ordered Sn0.1Si0.4Ge0.5 [Cm]
functional: DFT-PBEsol
lattice parameter a: 6.930 Å
b-axis lattice constant: 20.01 Å
unit-cell parameter c: 4.001 Å

CdTeMoO6 [P-421m], Cu substituting for Cd, 1 in 4
functional: PBE+D3(BJ)
lattice parameter a: 5.274 Å
unit-cell parameter c: 8.989 Å
average distance from the impurity site to the 4 nearest atoms: 2.013 Å
change in average atomic volume: -1.853 %

ordered Sn0.75Ge0.25O2 [Cmmm]
functional: DFT-PBEsol
lattice parameter a: 6.614 Å
b-axis lattice constant: 6.641 Å
unit-cell parameter c: 6.277 Å

Na2NbO6Ta [C2]
functional: DFT-PBE
lattice parameter a: 5.203 Å
b-axis lattice constant: 9.713 Å
unit-cell parameter c: 5.637 Å
interaxial angle β in the conventional cell: 101.6 degrees

Co3O4 [Fd-3m], C(O) defect, 12.5% C
functional: DFT-PBE
remark: doubtful: the cells may be in different spin or electronic states, so their differences needn't come from the stated change
lattice parameter a: 8.087 Å
average distance from the impurity site to the 4 nearest atoms: 1.878 Å
change in average atomic volume: 2.007 %

N5Sc4Y [Immm]
functional: DFT-PBE
lattice parameter a: 3.248 Å
b-axis lattice constant: 4.616 Å
unit-cell parameter c: 16.27 Å
density ρ: 4.612 g/cm^3
avg. NN distance r_NN: 2.260 Å
average bond length from Sc to its 6 closest atoms: 2.290 Å

CuPt-ordered In0.5Ga0.5As, under -1% of biaxial strain in the (0001) plane ({111} on the underlying cubic axes)
functional: DFT-PBEsol
lattice parameter a: 4.118 Å
unit-cell parameter c: 20.53 Å

Au3CdIn3Pd5Sn3 [P31m], far pair
functional: DFT-r2SCAN
lattice parameter a: 7.803 Å
unit-cell parameter c: 11.39 Å
minimum Cd–Cd separation: 5.693 Å

Pb2ZrTiO6 [I4mm], N substituting for O (site 1 of 3), 8.33% N
functional: DFT-PBEsol
remark: doubtful: the cells may differ in a second way, such as a distortion that only some of them made, so their differences needn't come from the stated change
lattice parameter a: 5.731 Å
unit-cell parameter c: 8.183 Å
average distance from the impurity site to the 2 nearest atoms: 2.099 Å

ordered AlP0.75As0.25 [I-42m], Sn(As) defect, under -0.5% of biaxial strain in the (001) plane, 1 in 4
functional: DFT-PBEsol
lattice parameter a: 5.495 Å
unit-cell parameter c: 11.27 Å
average distance from the impurity site to the 4 nearest atoms: 2.608 Å
change in average atomic volume: 1.580 %

In2NAs [Pmn21]
functional: DFT-PBE
lattice parameter a: 3.872 Å
b-axis lattice constant: 7.054 Å
unit-cell parameter c: 6.363 Å
density ρ: 6.088 g/cm^3
avg. NN distance r_NN: 2.310 Å
average nearest-neighbor distance for indium atoms: 2.217 Å

TaW2Mo2N5 [P-6m2], C substituting for N (next to 6 W), 5% C
functional: DFT-PBE
lattice parameter a: 2.894 Å
unit-cell parameter c: 14.36 Å
average distance from the impurity site to the 6 nearest atoms: 2.193 Å
change in average atomic volume: 0.051 %

CuAu-ordered InGaP2 [P-4m2], Pb substituting for In, 1 in 8
functional: DFT-PBE
lattice parameter a: 4.053 Å
unit-cell parameter c: 5.804 Å
average distance from the impurity site to the 4 nearest atoms: 2.693 Å
change in average atomic volume: 1.558 %

ordered GeS0.5Se0.5 [Pmc2_1]
functional: rev-vdW-DF2
lattice parameter a: 3.787 Å
b-axis lattice constant: 4.358 Å
unit-cell parameter c: 10.82 Å
density ρ: 4.768 g/cm^3
avg. NN distance r_NN: 2.486 Å
avg. interlayer spacing: 5.409 Å

Al2NP [R3m]
functional: DFT-PBE
lattice parameter a: 3.481 Å
unit-cell parameter c: 17.47 Å

B2O6PbSi [R-3], Sb(Pb) defect, 1 in 4
functional: DFT-PBE
lattice parameter a: 4.716 Å
unit-cell parameter c: 16.69 Å
average distance from the impurity site to the 6 nearest atoms: 2.579 Å
change in average atomic volume: 0.027 %

ordered CdSe0.5Te0.5 [P3m1]
functional: DFT-r2SCAN
lattice parameter a: 4.489 Å
unit-cell parameter c: 7.342 Å

KLiO6Ta2 [Pmm2]
functional: DFT-PBEsol
lattice parameter a: 3.969 Å
b-axis lattice constant: 7.935 Å
unit-cell parameter c: 3.980 Å
density ρ: 6.675 g/cm^3
avg. NN distance r_NN: 2.027 Å
average bond length from Li to its 4 closest atoms: 2.032 Å

rhombohedral BiFeO3 [R3c], Sn(Bi) defect, 1 in 6
functional: DFT-PBEsol
lattice parameter a: 5.504 Å
unit-cell parameter c: 13.72 Å
average distance from the impurity site to the 6 nearest atoms: 2.142 Å
change in average atomic volume: -0.801 %

PbSe [Cmcm]
functional: rev-vdW-DF2
lattice parameter a: 4.280 Å
b-axis lattice constant: 11.99 Å
unit-cell parameter c: 4.473 Å
density ρ: 8.278 g/cm^3
avg. NN distance r_NN: 2.847 Å
avg. interlayer spacing: 5.996 Å
experiment: PbSe (rock salt, Fm-3m): density 8.3 g/cm³ (300 K)

Al2AsB2N2P [P-6m2], Te(P) defect, 1 in 4
functional: PBE+D3(BJ)
lattice parameter a: 3.238 Å
unit-cell parameter c: 12.82 Å
average distance from the impurity site to the 3 nearest atoms: 2.037 Å
change in average atomic volume: 0.587 %

AlCaLaO4 [I4mm]
functional: DFT-r2SCAN
lattice parameter a: 3.703 Å
unit-cell parameter c: 12.33 Å

AuInSeTe [R3m]
functional: DFT-PBE
lattice parameter a: 4.537 Å
unit-cell parameter c: 21.77 Å
density ρ: 6.655 g/cm^3
avg. NN distance r_NN: 2.718 Å
separation of the closest pair of atoms: 2.647 Å

alpha-O3Ti2, Zr(Ti) defect, 25% Zr
functional: DFT-PBE
lattice parameter a: 5.218 Å
unit-cell parameter c: 14.24 Å
average distance from the impurity site to the 6 nearest atoms: 2.152 Å
change in average atomic volume: 6.105 %